We ran DFT-PBEsol on orthorhombic Pd₄Au (Immm) (+0.5% (010) biaxial strain) and found that its electronic density of states near the Fermi level (within about 0.2 eV) is 1.815 states/eV per atom, its energy difference ΔE with respect to the unstrained lattice is 0.299 meV/atom and its avg. in-plane stress (+ = tension) is 0.525 GPa.